Formula  Symmetry  Case  Method  Remark  Result
GaN(0001) with three OH and one H2O per four surface Ga atoms (one adsorbate on each)  -  band of the torsion of OH bonded to Ga (mixed with the Ga-O stretch of OH2 bonded to Ga; the 3rd highest in wavenumber of 4 such; 2 modes per cell), 1.0 nm² cell  GGA-PBEsol  the slab has an unscreened polarization field  harmonic wavenumber (intensity-weighted mean) 486 cm-1
SiH2F2 adsorbed on Ru/Si-terminated CsCl-type RuSi(110)  -  -  detailed balance with unit sticking on optB88-vdW//rev-vdW-DF2  the same calculation in rev-vdW-DF2 missed its lab check on binding energies; some starts fell apart, so it may be short-lived  log10 of the desorption rate constant in s⁻¹ (200 °C) 1.9; log10 of the desorption rate constant in s⁻¹ (300 °C) 4.4; log10 of the desorption rate constant in s⁻¹ (400 °C) 6.2
zb-GaN:Ca,Zr with Ca on 8.33% and Zr on 8.33% of cation sites  -  stress-free, one quasi-random Ga40Ca4Zr4N48 cell  r2SCAN+rVV10  -  volume per cation site 24.17 Å³
gaseous butanol (BuOH)  -  C atom (bonded to 2 H and 2 C; C-C 1.51 to 1.52 Å), isolated molecule  r2SCAN ΔSCF on r2SCAN+rVV10 geometries  -  core-level C 1s binding energy (from the vacuum level, calibrated to one measured line) 290.48 eV; core-level C 1s binding-energy shift (relative to C bonded to 4 H in gaseous CH4) -0.36 eV; initial-state part of the C 1s shift (relative to C bonded to 4 H in gaseous CH4) 0.37 eV; final-state (screening) part of the C 1s shift (relative to C bonded to 4 H in gaseous CH4) -0.73 eV
clean m-ZrO2(-111)  -  C atom (bonded to 3 H and Si; one of 6 alike) of intact adsorbed SiMe3(NHSiMe3), coverage 0.75 per nm²  PBEsol ΔSCF on r2SCAN+rVV10 geometries  its lab check passed, but had no case like this; at best metastable, as a reacted form is lower  core-level C 1s binding energy (from the vacuum level of the adsorbate-free surface, calibrated to one measured line) 289.62 eV
(2×1)-reconstructed Si(100) surface with each dimer atom capped by a single H  -  etch step (*Si)SiBr3 → *SiBr + SiBr2(g) (SiBr2 leaving; once the site has reacted with 2 HBr), 1.18 nm² cell  HSE06-D3(BJ)//r2SCAN+rVV10  its k-points omit Γ, so the gap may be too wide  calculated gap of the thin slab with its surface states (before the step) 2.24 eV; highest occupied level of the slab (before the step, relative to vacuum) -5.80 eV; lowest unoccupied level of the slab (before the step, relative to vacuum) -3.56 eV
gaseous InOBr  -  name: bromooxoindium  binary-encounter-Bethe (BEB) theory on Hartree-Fock orbitals with an ωB97M-V threshold  not checked against measurements  total electron-impact ionization cross section at 70 eV 9.57 Å²; total electron-impact ionization cross section at 100 eV 9.37 Å²; total electron-impact ionization cross section at 200 eV 7.64 Å²; total electron-impact ionization cross section at 500 eV 4.65 Å²; total electron-impact ionization cross section at 1000 eV 2.88 Å²
gas-phase reaction AlHMe2 + HF → AlMe2F + H2  -  -  ωB97M-V  -  magnitude of the transition state's imaginary frequency 431 cm-1; F-H distance in the transition state (breaking bond) 1.033 Å; Al-H distance in the transition state (breaking bond) 1.699 Å; H-H distance in the transition state (forming bond) 1.266 Å; Al-F distance in the transition state (forming bond) 2.002 Å
amorphous Si3N4 with surface densities of 4.3 NH2 and 4.3 NH per nm²  -  reaction [C6H5S]* + MoO2Cl2 → Cl* + [C6H5S]MoO2Cl at a full inhibitor layer of benzenethiol (bound by PhSH + NH2* → C6H5S* + NH3; 3.4 per nm²), 1.16 nm² cell, gas at 10 Pa  transition-state theory on r2SCAN+rVV10  not checked against measurements; its edge-sharing tetrahedra may be unusually reactive; one patch of a glass that a learned potential made; the slab has a lower form; with estimated vibrations  log10 of the prefactor of the reaction from the adsorbed state in s⁻¹ (400 °C) 12.4; log10 of the rate constant of the reaction from the adsorbed state in s⁻¹ (400 °C) -0.4
fluorine-on-oxygen substitutional defect in amorphous indium-gallium-zinc oxide (In:Ga:Zn molar ratio of 2:2:1)  -  at an O site originally bonded to In at 2.12 Å, Zn at 2.13 Å, In at 2.19 Å, In at 2.25 Å  HISS  a learned potential made the glass; not checked against measurements; one site in one model; includes a lasting rearrangement of the glass  transition level below conduction band (+1/-1) -0.74 eV
amorphous In-Ga-Zn oxide (In:Ga:Zn = 10:1:1)  -  O atom (neighbours Ga at 1.86 Å (which has 4 O), In at 2.15 Å (6 O), In at 2.20 Å (6 O), In at 2.32 Å (7 O)), defect-free, quenched sample 1, 1 eV broadening, energy scale calibrated to ZnO's measured peak  r2SCAN with half a core hole  such values missed their lab check; a learned potential made the glass  onset of the O K-edge absorption (where the cross-section reaches 0.25 Mb) 532.09 eV; centroid of the O K-edge absorption (over 528 to 548 eV) 538.96 eV; peak energy of the O K-edge absorption (1st of 2 peaks) 533.7 eV; peak energy of the O K-edge absorption (2nd of 2 peaks) 538.5 eV
4H-carborundum  -  boron–boron complex (B_Si–B_Si), 4H polytype, charge -1, spin 1/2, on the hexagonal site of Si and the hexagonal site of Si, about C1 symmetry, nucleus: Si with 4 C at 1.87 to 1.90 Å, 1.87 Å from the atom with the most spin, mean of 2 alike  DD-PBE0 on HSE06 geometries  -  net spin on the atom (in its Voronoi cell) 0.011 electrons
non-crystalline Al2O3 with 7.2 surface OH groups per square nanometer  -  reaction O-H* + MoOF4 → O-MoOF3* + HF at a full inhibitor layer of bis(dimethylamino)dimethylsilane (bound by SiMe2(NMe2)2 + H* → SiC4H12N* + C2H7N; 1.8 per nm²), less one molecule per cell,, 1.11 nm² cell, gas at 10 Pa  transition-state theory on r2SCAN+rVV10  not checked against measurements; its electronic state is in doubt; one patch of a glass that a learned potential made; the slab has a lower form; with estimated vibrations  log10 of the net rate per site in s⁻¹, ignoring competing reactions (250 °C) 4.2; log10 of the net rate per site in s⁻¹, ignoring competing reactions (400 °C) 4.2; log10 of the net rate per site in s⁻¹, ignoring competing reactions (550 °C) 4.1
the aqueous cleavage of the Ge-H bond of GeH2(SiH3)-H (a cluster model of SiGe) by water  -  3 further explicit waters, in pure water, direct path with no adduct  ωB97M-V/SMD//B3LYP-D4  this method missed its lab check  Gibbs energy of the reactant complex relative to the separated reactants (25 °C) 22.2 kJ/mol; Gibbs energy of the transition state relative to the separated reactants (Ge-O forms, Ge-H breaks and 4 H transfers, 25 °C) 188.9 kJ/mol; Gibbs energy of the product complex relative to the separated reactants (25 °C) 23.9 kJ/mol
aqueous-phase oxidation of the Ge-H bond in the Ge(GeH3)2(OH)-H cluster model of Ge by the HO2⁻ anion  -  3 further explicit waters, etchant at 1 mol/L, one-step oxidation  ωB97M-V/SMD//B3LYP-D4  this method missed its lab check; probably too high, as this functional overestimates saddles with a long O-O bond  Gibbs energy of the transition state relative to the separated reactants (Ge-O forms, H-O forms, Ge-H breaks, O-O breaks and 2 H transfers, 25 °C) 128.9 kJ/mol
aqueous cleavage of the B-O bond of B(OH)2-OPO(OH)2 (a cluster model of borophosphosilicate glass) by HF  -  3 further explicit waters, etchant at 1 mol/L, associative path  DLPNO-CCSD(T)/CBS//B3LYP-D4 plus ωB97M-V/SMD solvation  this method missed its lab check; the change with temperature is unreliable  log10 of the Eyring rate per bond in s⁻¹ (80 °C, 1 mol/L of etchant) 5.3
CoAl  Pm-3m  free-standing 2.96 nm thick (100) film, 21 atomic layers, both faces Al-terminated, 300 K, current along [010], by projection on atomic spheres  GGA-PBEsol  -  share of the ballistic conductance (layer 1 from the top, Al) 1.4 %; share of the ballistic conductance (layer 2 from the top, Co) 12.6 %; share of the ballistic conductance (layer 3 from the top, Al) 0.5 %; share of the ballistic conductance (layer 4 from the top, Co) 10.3 %; share of the ballistic conductance (layer 5 from the top, Al) 0.4 %; share of the ballistic conductance (layer 6 from the top, Co) 8.4 %
(2×2)-O/Ru(0001) (0.25 ML, hcp hollow)  -  N atom (in N2; bonded to N) of reacted N2O (split into N2 (on Ru) and O (on Ru)), coverage 0.99 per nm²  RPBE ΔSCF on r2SCAN+rVV10 geometries  other products may be lower  core-level N 1s binding energy (from the Fermi level, calibrated to one measured line) 398.72 eV
CuMg4Y  Cmmm  r2SCAN structure, axes c < a < b  HSE06  -  ballistic conductance per area (across the (111) plane) 0.466 ×10¹⁵ S/m²
encounter complex for gas-phase conversion of WOCl4 and AlH(CH3)2 into WH(O)Cl3 and Al(CH3)2Cl by ligand exchange  -  singlet  r2SCAN-D4//ωB97X-D3(BJ)  not checked against measurements  enthalpy at 298 K relative to the separated reactants -110.7 kJ/mol
the gas-phase dissociative ionization e⁻ + InMe(NCO) → InMe⁺ + NCO + 2 e⁻  -  -  r2SCAN-D4//ωB97X-D3(BJ)  not checked against measurements  thermochemical threshold energy at 0 K 9.97 eV
gaseous SnCl2(OEt)  -  name: dichloro(ethoxo)tin  PBE0-D3(BJ)//ωB97X-D3(BJ)  not checked against measurements  vertical ionization energy 9.01 eV; vertical electron affinity 2.82 eV; adiabatic electron affinity 3.68 eV; anion vertical detachment energy 4.24 eV
cubic diindium trioxide  -  silicon–oxygen complex (Si_In–O_i), charge +2, spin 1/2, on the In site with 6 O at a mean 2.19 Å, about C1 symmetry, nucleus: O with 1 O at 1.32 Å and 3 In at 2.21 to 2.49 Å, 1.32 Å from the atom with the most spin  HSE06  -  principal ¹⁷O hyperfine value (smallest in size) 27.3 MHz; principal ¹⁷O hyperfine value (middle in size) 31.5 MHz; principal ¹⁷O hyperfine value (largest in size) -157 MHz; core-polarization part of the isotropic ¹⁷O hyperfine coupling 50.1 MHz
atomic C on the stepped Mo(321) surface  -  1.8 C atoms/nm², most stable site  rev-vdW-DF2  -  largest displacement of a host atom 0.28 Å; strain energy of the host lattice 0.43 eV
HF on Al/Ni-terminated NiAl(110)  -  -  rev-vdW-DF2  -  shortest bond from adsorbate F to surface Al 2.41 Å; F-H bond length within the adsorbate 0.96 Å
single Sb atom on unsupported 1H-phase WS2 monolayer with one substitutional O at an upper-face S site  -  -  rev-vdW-DF2 on r2SCAN+rVV10 geometries  not checked against measurements; assumes that the spin changes freely  barrier to pass through the sheet from where it lands (from above) 7.13 eV; barrier to pass through the sheet from where it lands (from below) 7.02 eV
dissociative electron attachment to gas-phase CuCl(NH3) yielding Cu(NH3)⁻ + Cl  -  -  ωB97M-V//ωB97X-D3(BJ)  not checked against measurements  thermochemical threshold energy at 0 K 4.76 eV
gaseous SiMe2(NC4H8)⁻  -  singlet, anion of: dimethyl(pyrrolidino)silicon  ωB97X-D3(BJ)  -  zero-point energy 5.211 eV
Hf0.5Zr0.5O2 in the monoclinic P21/c structure, cation sublattice 12.5% occupied by V and 3.12% vacant to compensate the dopant charge  -  stress-free, one quasi-random Zr14Hf13V4O64 cell  GGA-PBEsol  not checked against measurements  mean optical permittivity 5.43
chlorine-on-oxygen substitutional defect in amorphous indium-gallium-zinc oxide (In:Ga:Zn molar ratio of 2:3:1)  -  at an O site originally bonded to Ga at 1.94 Å, Ga at 2.06 Å, In at 2.23 Å, In at 2.37 Å, Fermi level at the conduction band minimum, against ½Cl2 and ½O2  DD-PBE0  a learned potential made the glass; not checked against measurements; one site in one model  formation energy (charge +1) 2.54 eV
hydrolytic Si–N scission by liquid H2O in a Si(NH2)3-NHSiF3 cluster representing silicon nitride  -  3 further explicit waters, in pure water, an alternative to the lowest path found, associative path  LC-ωPBE-D3(BJ)/SMD//B3LYP-D4  this method missed its lab check; ωB97M-V's Si-N barriers are far below those from measured etch rates  Gibbs energy barrier at 25 °C (largest rise from the reactants or any minimum reached first) 99.9 kJ/mol
reduced-density amorphous InGaZnO4 (ρ = 5.53 g cm⁻³)  -  O atom (bonded to 1 Ga and 3 Zn at 1.88 to 2.04 Å), defect-free, quenched sample 8  LAK on r2SCAN geometries  such values missed their lab check; a learned potential made the glass  quadrupole coupling C_Q of ¹⁷O -1.89 MHz